DFT results

compound & symmetry & case & theory & remark & result \\
\hline
H-covered Ir(211) surface (atomic H adlayer) & - & surface cell area 1.09 nm² & rev-vdW-DF2 & - & work function of the adsorbate-covered surface at 16.4 per nm² 5.34 eV; Δq$_{Bader}$ per adsorbate (mean, negative for electron gain) at 16.4 nm⁻² -0.11 e; work function of the adsorbate-covered surface at 20.1 per nm² 5.21 eV; Δq$_{Bader}$ per adsorbate (mean, negative for electron gain) at 20.1 nm⁻² -0.07 e; work function of the adsorbate-covered surface at 21.9 per nm² 5.22 eV; Δq$_{Bader}$ per adsorbate (mean, negative for electron gain) at 21.9 nm⁻² -0.06 e \\
an adlayer of TiCp on Si-terminated C49-TiSi2(021) (axes a < c < b) & - & 1.36 nm² cell & rev-vdW-DF2 & at best metastable in rev-vdW-DF2 & work function of the adsorbate-covered surface at 4.4 per nm² 3.61 eV; Δq$_{Bader}$ per adsorbate (mean, negative for electron gain) at 4.4 nm⁻² 0.55 e \\
an adlayer of Cp on Si-terminated hexagonal MoSi2(10-11) & - & 1.07 nm² cell & rev-vdW-DF2 & - & work function of the adsorbate-covered surface at 0.9 per nm² 4.23 eV; Δq$_{Bader}$ per adsorbate (mean, negative for electron gain) at 0.9 nm⁻² -0.59 e; work function of the adsorbate-covered surface at 1.9 per nm² 3.94 eV; Δq$_{Bader}$ per adsorbate (mean, negative for electron gain) at 1.9 nm⁻² -0.59 e; work function of the adsorbate-covered surface at 2.8 per nm² 3.92 eV; Δq$_{Bader}$ per adsorbate (mean, negative for electron gain) at 2.8 nm⁻² -1.25 e \\
pseudomorphic silver on niobium (110) & - & 1-monolayer film & r²SCAN+rVV10 & - & vacuum level relative to the Fermi level 4.04 eV; d$_{min}$(first layer–Nb_sub) 2.86 Å; net atomic charge from Bader analysis, per first-layer atom -0.30 e; layer-resolved Hirshfeld spin moment per atom of the top layer, absolute value 0.00 Bohr magnetons; d-band center (ε$_{d}$) of the topmost layer relative to E$_{F}$ -4.69 eV \\
Os & P6$_{3}$/mmc, No. 194 & freestanding 1.1 nm (11$\bar{2}$0) film, number of atomic layers N = 8 & RPBE on rescaled r²SCAN geometries & this method missed its lab check on elements' work functions; the relaxation wasn't fully converged & workfunction ϕ 4.62 eV \\
layer of NO adsorbed on the silicon-terminated (210) face of TiSi (indexed with b < c < a) & - & surface cell area 0.97 nm² & rev-vdW-DF2 & - & work function of the adsorbate-covered surface at 7.2 per nm² 6.17 eV; Δq$_{Bader}$ per adsorbate (mean, negative for electron gain) at 7.2 nm⁻² -1.67 e \\
initially unpassivated copper (111) surface with hydrogen adsorbed to an areal density of 13.7 atoms/nm² & - & 0.66 nm² surface cell & r²SCAN+rVV10 & this method missed its lab check on level shifts & vacuum level relative to the Fermi level 4.97 eV; modification-induced work function change, ΔΦ 0.02 eV \\
Rh & Fm$\bar{3}$m, No. 225 & free-standing [111] nanowire (d = 0.43 nm), 7 atoms per unit cell & RPBE on rescaled r²SCAN geometries & this method missed its lab check on elements' work functions & workfunction ϕ 3.87 eV \\
Al$_{3}$Sc intermetallic & Pm$\bar{3}$m, No. 221 & freestanding 1.18 nm (111) film, 5 atomic layers thick, top surface covered by an ordered fluorine overlayer at 3.5 atoms nm⁻² & RPBE on rescaled r²SCAN geometries & this method missed its lab check on elements' work functions & work function Φ averaged over both faces 4.18 eV \\
PF$_{3}$ overlayer on RuAl(110) with both Al and Ru exposed & - & surface cell area 1.01 nm² & rev-vdW-DF2 & a forced packing, past saturation & work function of the adsorbate-covered surface at 6.9 per nm² 6.02 eV; Δq$_{Bader}$ per adsorbate (mean, negative for electron gain) at 6.9 nm⁻² -0.13 e \\
adlayer of iPr-amd on Ni/Si-terminated NiSi(111) & - & 1.54 nm² cell, iPr-amd: N,N'-diisopropylacetamidinate & rev-vdW-DF2 & - & work function of the adsorbate-covered surface at 0.6 per nm² 4.18 eV; Δq$_{Bader}$ per adsorbate (mean, negative for electron gain) at 0.6 nm⁻² -1.96 e; work function of the adsorbate-covered surface at 1.3 per nm² 3.34 eV; Δq$_{Bader}$ per adsorbate (mean, negative for electron gain) at 1.3 nm⁻² -0.71 e; work function of the adsorbate-covered surface at 1.9 per nm² 2.92 eV; Δq$_{Bader}$ per adsorbate (mean, negative for electron gain) at 1.9 nm⁻² -0.75 e \\
adsorbate-free CoSi$_{2}$ (111) facet ending in a Si–Co–Si sandwich & - & 1.10 nm² surface cell & rev-vdW-DF2//r²SCAN+rVV10 & - & vacuum level relative to the Fermi level 5.30 eV \\
pseudomorphic Ir on Zn(0001) & - & 2 monolayers & r²SCAN+rVV10 & - & vacuum level relative to the Fermi level 5.76 eV; d$_{min}$(first layer–Zn_sub) 2.69 Å; net atomic charge from Bader analysis, per first-layer atom -0.16 e; layer-resolved Hirshfeld spin moment per atom of the top layer, absolute value 0.00 Bohr magnetons; d-band center (ε$_{d}$) of the topmost layer relative to E$_{F}$ -2.65 eV \\
single Ga atom on unsupported graphene with one V_C point defect & - & initial adsorption site, periodic layer of 71 atoms per supercell & r²SCAN+rVV10 & - & work function of the face carrying the atom 4.68 eV \\
niobium arsenide (NbAs) & I4$_{1}$md, No. 109 & freestanding 1.18 nm (001) film, thickness: 8 atomic layers, termination: asymmetric (Nb on top), adsorbate: Cl (ordered, top side only), coverage: 8.3 atoms/nm² & r2SCAN & this method missed its lab check on elements' work functions & work function Φ averaged over both faces 5.34 eV \\
Al-covered Pt(111) surface (atomic Al adlayer) & - & surface cell area 1.29 nm² & rev-vdW-DF2 & - & work function of the adsorbate-covered surface at 14.8 per nm² 4.67 eV; Δq$_{Bader}$ per adsorbate (mean, negative for electron gain) at 14.8 nm⁻² 0.88 e; work function of the adsorbate-covered surface at 15.5 per nm² 4.34 eV; Δq$_{Bader}$ per adsorbate (mean, negative for electron gain) at 15.5 nm⁻² 0.82 e \\